First-principles data

When Sn(NMe2)4 adsorbed on bare Co(0001) (coverage 0.68 per nm², intact) is calculated with rev-vdW-DF2 (remark: at best metastable, as a reacted form is lower in r2SCAN+rVV10), the shortest bond length between an Sn atom of the adsorbate and an Co atom of the surface is 2.77 Å.